Computed values

We ran PBE on tetragonal HfN2Zr (P4/mmm) and found that its θ_D^el is 556.6 K.
We ran PBEsol on monoclinic CrSi4W (C2/m) and found that its θ_D^el is 696.9 K.
When trigonal AsO6PbSb (P312) is calculated with PBE, the θ_D^el is 367.5 K.
We ran PBE on monoclinic N2OSiTi (P21) and found that its θ_D^el is 565.2 K.
We ran MACE-MPA-0 (machine-learned potential) on Hf2SiGeO8 (Cmmm) and found that its θ_D^el is 587.1 K.
We ran PBEsol on rhombohedral Al3AsGa2P4 (R3m) and found that its θ_D^el is 450.3 K and its m_h* (harmonic average over directions) is 0.246 m_e.
We ran PBE on hexagonal HfN2W (P-6m2) and found that its θ_D^el is 536.8 K.
When cubic Ba2O6SnTi (Fm-3m) is calculated with PET-OMAD-S+D3(BJ) (machine-learned potential), the θ_D^el is 548.3 K.
We ran PET-OMat-S (machine-learned potential) on monoclinic GeMg2N4Si (P21) and found that its θ_D^el is 743.0 K.
When tetragonal CdHgNaSc (P4mm) is calculated with PBEsol, the θ_D^el is 194.2 K.
We ran PBE on monoclinic Cl2Ni3P2 (C2/m) and found that its θ_D^el is 346.3 K.
We ran LDA on monoclinic Ca6Ge2OS (C2/m) and found that its θ_D^el is 321.6 K.
When cubic BaO6SnSrTi (F-43m) is calculated with SevenNet-0+D3(BJ) (machine-learned potential), the θ_D^el is 546.9 K.
When orthorhombic AlHf2O5RbS (Pmmm) is calculated with SevenNet-l3i5+D3(BJ) (machine-learned potential), the θ_D^el is 446.7 K.
We ran PET-MAD-S 1.6 (machine-learned potential) on ZrInN2 (P4/mmm) and found that its θ_D^el is 548.2 K.
When ScBSO2 (Cc) is calculated with PBE, the θ_D^el is 549.1 K.
When monoclinic BiNaO6Zr2 (C2/m) is calculated with MACE-MPA-0 (machine-learned potential), the θ_D^el is 321.3 K.
When monoclinic O4SiSn (C2) is calculated with PBE, the θ_D^el is 264.1 K.
When Sn3PbSe3S (P4/mmm) is calculated with PBEsol, the θ_D^el is 240.4 K.
When tetragonal Hg2SSe (P-4m2) is calculated with PET-MAD-S 1.6 (machine-learned potential), the θ_D^el is 146.1 K.
We ran MACE-MPA-0 (machine-learned potential) on monoclinic Ge2O8SiSn (C2) and found that its θ_D^el is 320.6 K.
When AlInO3 (C2/m) is calculated with SevenNet-l3i5 (machine-learned potential), the θ_D^el is 498.1 K.
When tetragonal Al2AsP (P-4m2) is calculated with PBE, the θ_D^el is 448.0 K.
When orthorhombic C3HfTa2 (Immm) is calculated with PBE, the θ_D^el is 572.9 K.